Calculated properties

PET-OMat-S (machine-learned potential) gives the Zn$_\text{Ga}$ defect in Cr$_{3}$Ga (Pm$\bar{3}$n, #223) (1 of 8 replaced) a ΔE$_{sub}$ of 0.86 eV. PBE+D3(BJ) gives the Cr$_\text{Ta}$ defect in TaWS$_{4}$ (P$\bar{6}$m2, #187) (+1% biaxial strain in the (0001) plane, 1/4 doping) a ΔE$_{sub}$ of 1.22 eV. PBE gives the Al$_\text{Zn}$ defect (4-fold site) in zinc orthotitanate (P4$_{1}$22, #91) (1 of 8 replaced) (remark: doubtful) a ΔE$_{sub}$ of -2.38 eV. PBE predicts that Al substituting for Sn in SnGe2 (P-3m1) (1 in 8) has a ΔE$_{sub}$ of -0.12 eV. PBE+D3(BJ) predicts that the Sc$_\text{Hf}$ defect (next to 4 S and 2 Se) in Hf$_{3}$ZrS$_{5}$Se$_{3}$ (Cm, #8) (1 of 6 replaced) (remark: doubtful) has a ΔE$_{sub}$ of 0.20 eV. PBE gives the Sn$_\text{Ge}$ defect in Zr$_{2}$Ge$_{2}$PCl (P4mm, #99) (1 of 8 replaced) a ΔE$_{sub}$ of 0.86 eV. PBE predicts that Ge substituting for Sb in In4SbP3 (P-43m) (1 in 4) (remark: doubtful: it includes the strain energy of another functional's geometry) has a ΔE$_{sub}$ of 0.73 eV. MACE-MPA-0+D3(BJ) (machine-learned potential) predicts that the Ga$_\text{Si}$ defect in SiGe (R$\bar{3}$m, #166) (1 of 14 replaced) has a ΔE$_{sub}$ of 0.19 eV. LAK predicts that Ta substituting for Nb in δ′-NbN (P63/mmc) (1 in 18) (remark: doubtful: it includes the strain energy of another functional's geometry) has a ΔE$_{sub}$ of -0.15 eV. PBE+D3(BJ) gives the Pb$_\text{In}$ defect (next to 4 Sb) in In$_{3}$PSb$_{2}$ (P3m1, #156) (1 of 12 replaced) (remark: doubtful: it includes the strain energy of another functional's geometry) a ΔE$_{sub}$ of 0.89 eV. PBE gives the Mo$_\text{Ti}$ defect in B2 TiZn (1 of 16 replaced) a ΔE$_{sub}$ of 1.20 eV. LDA gives the Cu$_\text{Ag}$ defect in AgAl$_{6}$ (C2/m, #12) (1 of 4 replaced) (remark: doubtful: it includes the strain energy of another functional's geometry) a ΔE$_{sub}$ of -0.05 eV. PET-OMAD-S+D3(BJ) (machine-learned potential) gives substitutional vanadium on the Mo site in SnMoS$_{4}$ (P$\bar{6}$m2, #187) (1 of 4 replaced) a ΔE$_{sub}$ of -0.18 eV. PBE gives the Al$_\text{Ge}$ defect in germanium nitride (I$\bar{4}$3d, #220) (1 of 12 replaced) (remark: doubtful: it includes the strain energy of another functional's geometry) a ΔE$_{sub}$ of -1.80 eV. PBE+D3 predicts that the S$_\text{Se}$ defect (site 1 of 2) in Na$_{2}$Ga$_{2}$Se$_{3}$ (C2/m, #12) (1 of 12 replaced) (remark: doubtful: it includes the strain energy of another functional's geometry) has a ΔE$_{sub}$ of -0.25 eV. PBEsol gives the Ca$_\text{Ba}$ defect in BST50 (Cm, #8) (1 of 4 replaced) a ΔE$_{sub}$ of 0.23 eV. r²SCAN+SOC gives the Al$_\text{Si}$ defect in WGeSi (I4mm, #107) (1 of 9 replaced) (remark: doubtful: it includes the strain energy of another functional's geometry) a ΔE$_{sub}$ of -0.24 eV. SevenNet-0+D3(BJ) (machine-learned potential) predicts that the Ge$_\text{Ga}$ defect in In$_{2}$GaSb$_{3}$ (Cm, #8) (1 of 5 replaced) has a ΔE$_{sub}$ of 0.57 eV. LDA gives the Te$_\text{Br}$ defect in Ti$_{2}$N$_{2}$ClBr (Pmm2, #25) (1 of 4 replaced) (remark: doubtful: it includes the strain energy of another functional's geometry) a ΔE$_{sub}$ of 2.71 eV. rev-vdW-DF2 gives the Sn$_\text{Sb}$ defect in ScGe$_{2}$SbTe$_{5}$ (P3m1, #156) (1 of 4 replaced) (remark: doubtful) a ΔE$_{sub}$ of -0.31 eV. PBEsol predicts that the Pd$_\text{Ag}$ defect in gamma-CuTi-type TiAg (1 of 16 replaced) has a ΔE$_{sub}$ of -0.69 eV. PBE+D3(BJ) predicts that the Cl$_\text{Te}$ defect in 1T-zirconium ditelluride (P$\bar{3}$m1, #164) (1 of 18 replaced) has a ΔE$_{sub}$ of -1.11 eV. rSCAN gives the Ga$_\text{Ge}$ defect in GeSi$_{2}$C$_{2}$Sn (I$\bar{4}$m2, #119) (1 of 5 replaced) (remark: doubtful: it includes the strain energy of another functional's geometry) a ΔE$_{sub}$ of 0.36 eV. r2SCAN gives Hf substituting for Ti in TiNbSi4 (F222) (1 in 6) a ΔE$_{sub}$ of 0.24 eV. LDA gives the I$_\text{Se}$ defect in In$_{2}$SeS (R3m, #160) (1 of 7 replaced) (remark: doubtful: it includes the strain energy of another functional's geometry) a ΔE$_{sub}$ of 0.54 eV. r2SCAN predicts that the In$_\text{Zn}$ defect in VZn$_{3}$ (Pm$\bar{3}$m, #221) (1 of 24 replaced) has a ΔE$_{sub}$ of 0.37 eV. r2SCAN gives the Pb$_\text{As}$ defect (site 2 of 2) in TiP-type zirconium monoarsenide (1 of 16 replaced) (remark: doubtful: it includes the strain energy of another functional's geometry) a ΔE$_{sub}$ of 2.36 eV. PET-OMat-S+D3(BJ) (machine-learned potential) gives the Bi$_\text{Ti}$ defect in TiSnF$_{8}$ (Cmmm, #65) (1 of 4 replaced) a ΔE$_{sub}$ of 6.94 eV. PBE predicts that Sb substituting for Pb in PbSiC2 (R3m) (under -1% of biaxial strain in the (0001) plane (on the ordered crystal's own axes), 1 in 7) (remark: doubtful) has a ΔE$_{sub}$ of -0.68 eV. r2SCAN gives the Ga$_\text{Ge}$ defect in Li$_{2}$PbGeS$_{4}$ (I$\bar{4}$2m, #121) (1 of 4 replaced) a ΔE$_{sub}$ of 0.49 eV. PBE predicts that the Ga$_\text{Ge}$ defect in GST124 (R$\bar{3}$m, #166) (1 of 4 replaced) (remark: doubtful: it includes the strain energy of another functional's geometry) has a ΔE$_{sub}$ of -0.31 eV. PET-OMat-S (machine-learned potential) predicts that Al substituting for Hg in HgZn2S3 (P63mc) (1 in 6) has a ΔE$_{sub}$ of -1.96 eV.